| Compound | Space group | System | Method | Remark | Result |
|---|---|---|---|---|---|
| (1 0 0)-oriented C5Hf2Zr3 surface | No. 12 | 9.5 Å thin film | WC | - | density of states within about 0.2 eV of the Fermi level 0.469 states/eV per atom |
| SrHfP2 | R3m | - | DFT-LDA | - | density of states within about 0.2 eV of the Fermi level 0.193 states/eV per atom; mean Fermi velocity 4.996 10⁵ m/s |
| (1 1 0)-oriented CoPt2 surface | No. 139 | 9.6 Å thin film | HSE06 hybrid DFT | - | density of states within about 0.2 eV of the Fermi level 0.306 states/eV per atom; spin polarisation near the Fermi level -13.96 %; largest spin moment on one atom 2.607 μB |
| TiW6 | No. 148 | - | optB88-vdW | - | density of states within about 0.2 eV of the Fermi level 0.504 states/eV per atom |
| (10-11)-oriented CuRh4 surface | No. 166 | 9.2 Å thin film | r2SCAN meta-GGA | doubtful | density of states within about 0.2 eV of the Fermi level 1.387 states/eV per atom |
| CaMg6Y2 | No. 191 | - | r2SCAN meta-GGA | - | density of states within about 0.2 eV of the Fermi level 0.852 states/eV per atom |
| LaZrNbN3 | P21/m | (010) surface, 9.9 Å film | WC | - | density of states within about 0.2 eV of the Fermi level 0.453 states/eV per atom |
| (1 1 0)-oriented In5ScZr4 surface | No. 123 | 8.8 Å thin film | DFT-LDA | - | density of states within about 0.2 eV of the Fermi level 1.037 states/eV per atom |
| (10-10)-oriented Al3Pd4Zr surface | No. 166 | 6.3 Å thin film | r2SCAN meta-GGA | - | density of states within about 0.2 eV of the Fermi level 0.514 states/eV per atom |
| Hf2NbC3 | I4/mmm | (001) surface, 20.4 Å film | LDA (VWN) | - | density of states within about 0.2 eV of the Fermi level 0.238 states/eV per atom |
| CuIrTi4 | - | (110)-cut slab, around 8 angstroms thick, outermost copper swapped out for gold | BEEF-vdW | - | density of states within about 0.2 eV of the Fermi level 1.059 states/eV per atom; spin polarisation near the Fermi level 17.27 %; largest spin moment on one atom 0.632 μB |
| GaNi2Zr | - | (110)-cut slab, roughly 8 angstroms thick | MVS | - | density of states within about 0.2 eV of the Fermi level 0.581 states/eV per atom |
| N3Sc2Zr | - | (001)-cut slab, thickness ≈ 10 Å, indexed as {110} in the underlying cubic cell, Y substituted for the outermost Sc | DFT (PBEsol) | - | density of states within about 0.2 eV of the Fermi level 0.422 states/eV per atom |
| (0 0 1)-oriented Al4CrHf surface | No. 51 | 13.1 Å thin film | HSE06 hybrid DFT | - | density of states within about 0.2 eV of the Fermi level 0.274 states/eV per atom; spin polarisation near the Fermi level 20.48 %; largest spin moment on one atom 3.707 μB |
| (0 0 1)-oriented Bi2CSc2Ti2 surface | No. 139 | 14.9 Å thin film | DFT (PBEsol) | - | density of states within about 0.2 eV of the Fermi level 0.724 states/eV per atom |
| ZrTe2 | R-3m | - | r2SCAN+D3(BJ)-ATM+SOC | - | density of states within about 0.2 eV of the Fermi level 0.240 states/eV per atom; mean Fermi velocity 4.434 10⁵ m/s |
| Ag2Ba3Sn2 | - | (001)-cut slab, around 8 Å in thickness, indices relative to the ordered structure's axes, outermost Sn exchanged for Pb | rMS-RPBEl | - | density of states within about 0.2 eV of the Fermi level 0.978 states/eV per atom |
| (10-10)-oriented Al5Mn surface | No. 182 | 4.1 Å thin film | DFT (PBEsol) | - | density of states within about 0.2 eV of the Fermi level 0.618 states/eV per atom; spin polarisation near the Fermi level -34.81 %; largest spin moment on one atom 2.418 μB |
| ClZr | No. 164 | - | mTASK | - | density of states within about 0.2 eV of the Fermi level 0.506 states/eV per atom; mean Fermi velocity 2.599 10⁵ m/s |
| Co3Ni2Pt3 | No. 71 | - | DFT (PBEsol) | - | density of states within about 0.2 eV of the Fermi level 1.210 states/eV per atom; spin polarisation near the Fermi level -69.06 %; shear modulus (Hill average) 112.2 GPa; Young's modulus (Hill average) 292.1 GPa; largest spin moment on one atom 1.863 μB; Poisson's ratio (Hill average) 0.302 |
| (0 1 0)-oriented BCuIr surface | No. 43 | 9.9 Å thin film | MS-PBEl | - | density of states within about 0.2 eV of the Fermi level 0.293 states/eV per atom |
| La2SeSTe4 | Amm2 | sheet, 2 layers | MS0 | - | density of states within about 0.2 eV of the Fermi level 0.164 states/eV per atom |
| V4W3 | No. 139 | - | v2-sregTM | - | density of states within about 0.2 eV of the Fermi level 1.020 states/eV per atom |
| AuHfPt2 | - | (110)-cut slab, around 12 angstroms thick, outermost gold swapped out for copper | mBEEF | - | density of states within about 0.2 eV of the Fermi level 0.357 states/eV per atom |
| Ag4Si | No. 114 | - | HSE06 hybrid DFT | - | density of states within about 0.2 eV of the Fermi level 0.066 states/eV per atom |
| (1 0 1)-oriented Co3Fe4 surface | No. 139 | 8.3 Å thin film | r2SCAN meta-GGA | - | density of states within about 0.2 eV of the Fermi level 0.511 states/eV per atom; spin polarisation near the Fermi level -44.19 %; largest spin moment on one atom 3.244 μB |
| (1 0 0)-oriented Al3V5 surface | No. 139 | 3.7 Å thin film | r2SCAN meta-GGA | - | density of states within about 0.2 eV of the Fermi level 1.143 states/eV per atom |
| CoFe5Pt4 | No. 47 | - | PBEsol+SOC | - | density of states within about 0.2 eV of the Fermi level 0.826 states/eV per atom; largest spin moment on one atom 2.816 μB; largest orbital moment on one atom, in size 0.063 μB |
| (0 1 0)-oriented Ge3MoSiW surface | No. 8 | 4.9 Å thin film | r2SCAN meta-GGA | - | density of states within about 0.2 eV of the Fermi level 0.414 states/eV per atom |
| Au2Si2Yb | No. 139 | - | PBEsol+D3(BJ) | doubtful | density of states within about 0.2 eV of the Fermi level 0.258 states/eV per atom |
| AsLa2Se | No. 123 | - | optB88-vdW | - | density of states within about 0.2 eV of the Fermi level 0.350 states/eV per atom; mean Fermi velocity 7.350 10⁵ m/s |
| V2CoPd | P4/mmm | (110) surface, 3.7 Å film | MS-PBEl | - | density of states within about 0.2 eV of the Fermi level 1.431 states/eV per atom |